- monoclinic Y4Fe2Ga5 in P2/m: r2SCAN 4d-projected electron count per Y site in the occupied bands 2.0, yttrium 4d band centre (filled states only, Fermi level at zero) -1.94 eV, 3d-projected electron count per Fe site in the occupied bands 6.7, iron 3d band centre (filled states only, Fermi level at zero) -2.47 eV, 4s-projected electron count per Ga site in the occupied bands 1.1, gallium 4s band centre (filled states only, Fermi level at zero) -6.43 eV